tetragonal LuMgNO [P4/mmm, tetragonal], (110) biaxial strain, ε = +1% by rev-vdW-DF2 => energy relative to the unstrained cell 2.809 meV/atom, mean in-plane stress, positive in tension 3.580 GPa